Computed values

At the r2SCAN meta-GGA level, an O atom (bonded to 1 Ga and 2 Zn; 2.66 Å from the defect) at an O vacancy holding two H (charge 0; as two H on metals; the missing O was bonded to 1 In and 3 Zn; nearest metals Zn at 1.9 Å, In at 2.0 Å, Zn at 2.1 Å, Zn at 2.9 Å and Zn at 3.1 Å) in underdense amorphous InGaZnO4 of density 4.75 g/cm³ (remark: not checked against measurements; a learned potential made the glass; with the core hole its sign may differ) shows an initial-state O 1s binding-energy shift (relative to its element's mean in the defect-free film) of -0.10 eV and an initial-state O 1s binding-energy shift (relative to the same atom without the defect) of 0.12 eV.